Calculated properties

formula & space group & system & functional & remark & result \\
\hline
SrCaAu2Sn2 & P-3m1 & - & PET-OMat-S (machine-learned potential) & - & minimum optical phonon frequency ω$_{min}$ at the Γ point (imaginary modes negative) 27.68 cm-1 \\
MgTiCdGa & Pmmm & -1.5% biaxial strain in the (010) plane & LDA & - & mean atomic volume 17 Å³/atom \\
PbSiN2 & I-42d & - & WC & - & mean atomic volume 14 Å³/atom \\
HfTi2Fe3Rh3Ga3 & Imm2 & - & BEEF-vdW & doubtful: it includes the strain energy of another functional's geometry & formation energy from the elements -0.6 eV per atom \\
Mg$_2$GeO$_4$ (magnesium orthogermanate) & I4/mmm, tetragonal & at p = 16 GPa & GLLB-SC & - & conduction-band effective mass 0.39 mₑ \\
GaIn$_3$N$_3$As & P3m1, trigonal & - & PBEsol+SOC & - & calculated E$_{gap}$ 0.0 eV \\
Pt6Ni5Si & Cmmm & - & r2SCAN & - & net magnetic moment μ 0.5 μ_B/atom \\
Ag$_2$CuAu$_2$ & I4mm, tetragonal & - & r2SCAN & - & mean atomic volume 16 Å³/atom \\
trirutile LiNbWO$_6$ & - & - & PBEsol & - & strong-absorption onset (α = 10 μm⁻¹) 3.188 eV; reflectance R at λ = 589 nm 21.53 %; 589 nm refractive index 2.731; extinction coefficient at 589 nm 0.000; 193 nm refractive index 1.510; extinction coefficient at 193 nm 0.895 \\
SnPb$_5$Se$_3$TeS$_2$ & Cm, monoclinic & - & HSE06 & - & calculated E$_{gap}$ 0.6 eV \\
Hf$_3$Co$_6$B$_3$Si$_2$Ge & Fmm2, orthorhombic & (001) plane strained biaxially by -2.25% & WC & - & electronic DOS in a window of about ±0.4 eV centered on the Fermi energy 0.538 states/eV per atom \\
Pd$_2$NiIn & P4/mmm, tetragonal & - & WC & - & longitudinal wave velocity of the polycrystalline aggregate 4.825 km s⁻¹; transverse elastic wave velocity in the polycrystal 2.346 km s⁻¹; elastic Debye temperature θ$_D$ 318.8 K \\
In2Al4As5Bi & P3m1 & -1.5% biaxial strain in the (0001) plane & PBEsol & - & mean atomic volume 25 Å³/atom \\
Ca$_4$Ni$_4$Al & C2/m, monoclinic & ε$_{biax}$ = +1.5% in the (010) plane, all other strains zero & r2SCAN & - & electronic DOS in a window of about ±0.2 eV centered on the Fermi energy 0.506 states/eV per atom; strain energy per atom 3.627 meV/atom; mean in-plane normal stress in the tension-positive convention 1.794 GPa \\
In$_3$AlP$_2$Sb$_2$ & Amm2, orthorhombic & - & PET-OMAD-S (machine-learned potential) & - & bulk elastic modulus 54 GPa \\
Cs$_2$NaP & P6$_3$/mmc, hexagonal & - & HSE06 & doubtful: it relaxed to a cell whose proportions differ from the given one's by over 8% & formation energy from the elements -0.2 eV per atom \\